crystal; symmetry; theory; formation energy [eV per atom]
ordered ZrSiSe0.25S0.75; No. 107; DFT-PBEsol; -1.28